Simulation summary

With DFT (r2SCAN), we obtain for orthorhombic HgZn$_2$O$_3$ (mercury zinc oxide) (Fdd2) (300 K) a lattice thermal conductivity along the a axis within a single 100 nm grain of 1.5 W/(m K), a phonon thermal conductivity in the b direction inside one 100 nm grain of 1.1 W/(m K) and a phonon thermal conductivity in the c direction inside one 100 nm grain of 1.4 W/(m K).
With HSE06+SOC, we obtain for electron carriers in orthorhombic Cu$_2$S$_3$Si (Cmc2$_1$) a S at carrier concentration 1e+18 cm⁻³ and T = 300 K of -538 μV/K, a S at carrier concentration 1e+19 cm⁻³ and T = 300 K of -342 μV/K, a S at carrier concentration 1e+20 cm⁻³ and T = 300 K of -161 μV/K and a S at carrier concentration 1e+21 cm⁻³ and T = 300 K of -48 μV/K.
With DFT (r2SCAN), we obtain for cubic Mg-Zr-Rh-Al compound MgZrRhAl (F$\bar{4}$3m) a high-frequency relative permittivity of 20.4, an ionic dielectric constant of 18.5, a refractive index of 4.52, a birefringence magnitude of 0.000, a reflectivity below the band gap of 0.407 and an electronic dipole polarizability of 13.7 Å³ per formula unit.
Calculations on orthorhombic BaCaZnP$_2$ (barium calcium zinc phosphide) (Cmc2$_1$) with r2SCAN and r2SCAN+rVV10 yield a high-frequency relative permittivity of 8.85, an ionic dielectric constant of 8.21, a refractive index of 2.97, a birefringence magnitude of 0.043, a reflectivity below the band gap of 0.247 and an electronic dipole polarizability of 21.2 Å³ per formula unit.
With hybrid DFT (HSE06), we obtain for holes in CsPrS2 (R-3m) a maximum PF/τ at 300 K of 17 ×10¹⁰ W/(m K² s), a maximum PF/τ at 600 K of 44 ×10¹⁰ W/(m K² s) and a maximum PF/τ at 900 K of 65 ×10¹⁰ W/(m K² s).
Calculations on Fe3Ge2 (R-3m) with DFT (r2SCAN) yield a frequency of the highest phonon mode of 316 1/cm, an average phonon frequency of 197 1/cm, a Debye temperature from the mean phonon frequency of 378 K, a width of the largest phonon bandgap of 0 1/cm, a ZPE of 36.7 meV per atom and a specific heat at constant volume at 298 K of 0.367 J g⁻¹ K⁻¹.
With r2SCAN+rVV10, we obtain for 2H β-GaSe a specific heat (300 K) of 0.317 J g⁻¹ K⁻¹.
With DFT (r2SCAN), we obtain for rhombohedral PtSnSi (platinum tin silicide) (R$\bar{3}$m) a ħω_max of 45 meV.
Calculations on orthorhombic InCrO$_3$ (indium chromium oxide) (Pnma) with r2SCAN+U and HSE06 yield a highest polar LO phonon frequency of 736 1/cm.
Calculations on hexagonal SrCo$_6$O$_{11}$ (strontium cobalt oxide) (P6$_3$/mmc) with r2SCAN+U yield a nearest-neighbour bond length d(Co–O) of 1.85 angstrom and a nearest-neighbour bond length d(Sr–O) of 2.67 angstrom.
Calculations on alpha′-NaO$_5$V$_2$ with r2SCAN+U (remark: has imaginary modes) yield a most negative phonon frequency of -501 1/cm, a frequency of the highest phonon mode of 1058 1/cm and a highest Γ-point LO phonon wavenumber of 1056 1/cm.
Calculations on orthorhombic B$_3$Ba$_5$CNO$_9$ (C222$_1$) with DFT (r2SCAN) yield a powder d$_{eff}$ of 0.44 pm/V, a d$_{max}$ for E(2ω) ∥ E(ω) of 0.60 pm/V and a Miller coefficient of 0.049 pm/V.
With r2SCAN+SOC, we obtain for electron carriers in orthorhombic CaGa$_2$S$_2$Se$_2$ (Cccm) a S at carrier concentration 1e+18 cm⁻³ and T = 300 K of -396 μV/K, a S at carrier concentration 1e+19 cm⁻³ and T = 300 K of -209 μV/K, a S at carrier concentration 1e+20 cm⁻³ and T = 300 K of -101 μV/K and a S at carrier concentration 1e+21 cm⁻³ and T = 300 K of -38 μV/K.
With r2SCAN+rVV10, we obtain for monoclinic C$_4$H$_4$BrN$_2$NaO$_3$ (C2/c) a square root of the a-axis mean-square displacement of H at 298 K of 0.183 angstrom, a square root of the b-axis mean-square displacement of H at 298 K of 0.232 angstrom, a 298 K rms displacement ⟨u_c²⟩^(1/2) of hydrogen atoms of 0.190 angstrom, a square root of the a-axis mean-square displacement of Br at 298 K of 0.142 angstrom, a square root of the b-axis mean-square displacement of Br at 298 K of 0.151 angstrom and a 298 K rms displacement ⟨u_c²⟩^(1/2) of bromine atoms of 0.139 angstrom.
With r2SCAN+rVV10 and r2SCAN, we obtain for In4AsP3 (P-43m) a position of the strongest infrared absorption band of 301 1/cm, an I$_{IR}$ of the strongest band of 2417 km/mol, an IR intensity summed over all modes of 2874 km/mol and a highest polar LO phonon frequency of 333 1/cm.
Calculations on tetragonal GeTeZr (P4/nmm) with DFT (r2SCAN) yield an a-axis plasma energy of 4.1 eV and an ω$_p$ (E ∥ c) of 1.2 eV.
Calculations on AgCuCr4Se8 (F-43m) with DFT (r2SCAN) (remark: without LO-TO splitting) yield a highest Γ-point phonon frequency of 270 1/cm.
With DFT (r2SCAN), we obtain for triclinic Cu$_4$Ga$_3$AlSe$_8$ (copper gallium aluminum selenide) (P1) a low-frequency dielectric constant of 11.0.
With HSE06+SOC, we obtain for electron carriers in monoclinic C$_2$CsN$_5$ (C2/c) a S at carrier concentration 1e+18 cm⁻³ and T = 900 K of -783 μV/K, a S at carrier concentration 1e+19 cm⁻³ and T = 900 K of -584 μV/K, a S at carrier concentration 1e+20 cm⁻³ and T = 900 K of -386 μV/K and a S at carrier concentration 1e+21 cm⁻³ and T = 900 K of -188 μV/K.
With DFT (r2SCAN), we obtain for orthorhombic Lu$_5$Y$_3$O$_{12}$ (lutetium yttrium oxide) (I2$_1$2$_1$2$_1$) (300 K) a κ$_{ph}$ of 11 W/(m K), a monoisotopic lattice thermal conductivity of 11 W/(m K), a lattice contribution to the thermal conductivity with 100 nm grains of 4.9 W/(m K), a thermal diffusivity due to phonons of 4.6 mm²/s, a ρc_v of 2.35 MJ/(m³ K) and a heat-capacity-weighted anharmonic linewidth (% of frequency) of 1.4.
With r2SCAN+SOC, we obtain for orthorhombic K$_2$AgAs (potassium silver arsenide) (Cmcm) an intrinsic electrical conductivity in the a direction divided by the relaxation time at 900 K of 0.00067 ×10¹⁸ per Ω m s, a relaxation-time-normalized electrical conductivity of the undoped crystal parallel to the b axis at 900 K of 0.00060 ×10¹⁸ per Ω m s and an undoped conductivity σ along lattice vector c divided by scattering time τ at 900 K of 0.0026 ×10¹⁸ per Ω m s.
Calculations on monoclinic AlCrW$_2$O$_8$ (aluminum chromium tungsten oxide) (P2/c) (300 K) with r2SCAN+U yield a force from third-order IFCs as % of that from second-order IFCs at classical thermal displacements of 14, a 4ph percentage of the scattering rate of heat-carrying modes of 3 and a coherence contribution to lattice thermal conductivity in percent of 4.
Calculations on orthorhombic La$_2$AgAlTe$_5$ (lanthanum silver aluminum telluride) (Cmc2$_1$) with r2SCAN+rVV10 yield a specific heat at constant volume at 298 K of 0.207 J g⁻¹ K⁻¹.
With DFT (r2SCAN), we obtain for orthorhombic FKNb$_2$O$_6$Sr (Immm) (300 K) a κ$_{ph}$ of 2.9 W/(m K), a monoisotopic lattice thermal conductivity of 2.9 W/(m K), a lattice contribution to the thermal conductivity with 100 nm grains of 2.5 W/(m K), a thermal diffusivity due to phonons of 1.3 mm²/s, a ρc_v of 2.19 MJ/(m³ K) and a heat-capacity-weighted anharmonic linewidth (% of frequency) of 4.5.